{"formula": "InGa2AlS6", "sg": "C2/c", "case": "neutral In self-interstitial, 40-atom cell, from the pure elements", "xc": "SG4", "remark": "doubtful: it includes the strain energy of another functional's geometry", "formation energy [eV]": 1.67}
{"formula": "SrLaIr2Ge4", "sg": "Amm2", "xc": "GGA-PBEsol", "Debye temperature derived from elastic moduli [K]": 241.2}
{"formula": "Y4CoIrPd", "sg": "P2/m", "xc": "PET-OMat-S (machine-learned potential)", "V/N [A^3/atom]": 22.6}
{"formula": "MgGa2", "case": "(0001)-oriented slab, about 10 Å thick", "xc": "TASK", "vacuum work function [eV]": 4.59}
{"formula": "Ti2TaMo3", "sg": "P3m1", "xc": "HSE", "remark": "doubtful: it includes the strain energy of another functional's geometry", "enthalpy of formation [eV per atom]": -0.06}
{"formula": "CoNiSi", "sg": "Pnma", "case": "(001) slab, 14.0 Å film", "xc": "DFT-LDA", "vacuum work function [eV]": 4.85}
{"formula": "Nb8FeS9", "sg": "R3m", "case": "close pair", "xc": "r²SCAN", "electronic density of states near the Fermi level (within about 0.4 eV) [states/eV per atom]": 0.563, "spin polarization P close to the Fermi level [%]": -12.73, "net magnetic moment of the simulation cell (spin only) [μB]": 5.397, "maximum spin magnetic moment on a single atom [μB]": 3.163}
{"formula": "BaAuIn3", "sg": "I4mm", "case": "neutral Ba-on-In antisite (4-fold site), 25-atom cell, from the pure elements", "xc": "r2SCAN+D4", "formation energy [eV]": 0.61}
{"formula": "Rb2HgO2", "sg": "I4/mmm", "case": "(110) slab, 8.7 Å film", "xc": "r2SCAN+D4", "calculated lowest direct band-gap energy E_dir [eV]": 2.621}
{"formula": "scheelite-type BaWO4", "case": "W-site Ir, 1 in 4", "xc": "r²SCAN", "net magnetic moment of the simulation cell (spin only) [μB]": 1, "maximum spin magnetic moment on a single atom [μB]": 0.459}
{"formula": "Zn5S2SeTe2", "sg": "Cm", "xc": "r²SCAN", "effective mass of electrons [m_e]": 0.14}
{"formula": "VCo4Ga3", "sg": "I4/mmm", "case": "(100) slab, 4.0 Å film", "xc": "MACE-MPA-0 (machine-learned potential)", "surface energy [J m-2]": 1.66}
{"formula": "Ba2Pt4Cu5Au", "sg": "Cmmm", "xc": "PET-OMAD-S (machine-learned potential)", "Hill shear modulus [GPa]": 41.82, "E_Hill [GPa]": 111.5, "maximum zone-centre vibrational frequency of the computational cell [cm^-1]": 237.2, "mixing energy relative to BaPt2Au3 and BaPt2Cu3 in the P6/mmm structure [meV/atom]": -7.958, "Hill-averaged Poisson ratio": 0.333, "longitudinal wave speed cL in a polycrystal [km/s]": 3.710}
{"formula": "AuSe6Br2", "sg": "P-1", "case": "neutral Au interstitial, 27-atom cell", "xc": "r²SCAN", "remark": "doubtful: the average over energy may be far from the value at the Fermi level itself, and can even change the other way", "electronic density of states near the Fermi level (within about 0.4 eV) [states/eV per atom]": 0.243}
{"formula": "ZrNbAlC", "sg": "P-6m2", "case": "(11-20) slab, 4.8 Å film", "xc": "DFT-LDA", "vacuum work function [eV]": 3.41}
{"formula": "Ca3HfZr2N6", "sg": "C2/m", "case": "N-site As (next to 3 Ca, 2 Hf and 1 Zr), 1 in 18", "xc": "RS-DDH", "calculated maximum gap around the Fermi energy [eV]": 0.976, "calculated E_LUMO − E_HOMO [eV]": 0.976}
{"formula": "ordered AlP0.8Sb0.2", "sg": "Cm", "case": "(010) slab, 7.9 Å film", "xc": "HSE", "calculated lowest direct band-gap energy E_dir [eV]": 1.926}
{"formula": "V11Pt", "sg": "Immm", "case": "(001) slab, 6.2 Å film", "xc": "HSEsol", "calculated bandgap [eV]": 0.00}
{"formula": "YSc2InN4", "sg": "Pmmm", "case": "In-site Ga, 1 in 4", "xc": "optB88-vdW", "substitution energy E_sub [eV]": -0.45}
{"formula": "ilmenite CdSnO3", "sg": "R-3", "case": "Sr substituting for Cd, 1 in 8", "xc": "DSH", "calculated maximum gap around the Fermi energy [eV]": 3.976, "calculated E_LUMO − E_HOMO [eV]": 3.976, "lab value": "undoped CdSnO3 (ilmenite, R-3): band gap 3.07 eV"}
{"formula": "Ga6P2As3Sb", "sg": "Pm", "case": "Pb substituting for Ga (next to 1 As and 3 P), 1 in 12", "xc": "PET-OMat-S (machine-learned potential)", "substitution energy E_sub [eV]": 1.47}
{"formula": "BaB2VO6", "sg": "R-3", "case": "B-site Be, 1 in 8", "xc": "r²SCAN", "calculated maximum gap around the Fermi energy [eV]": 0.864, "calculated E_LUMO − E_HOMO [eV]": 0.000}
{"formula": "SrMnF5", "sg": "C2/c", "case": "F-site O (site 1 of 3), 1 in 20", "xc": "r2SCAN+rVV10", "remark": "not the ground state; doubtful: it includes the strain energy of another functional's geometry", "substitution energy E_sub [eV]": 2.05}
{"formula": "WRh6Sn", "sg": "P4/mmm", "case": "neutral Rh vacancy (next to 8 Rh and 4 Sn), 32-atom cell, from the pure elements", "xc": "HSE", "remark": "doubtful: it includes the strain energy of another functional's geometry", "formation energy [eV]": 1.61}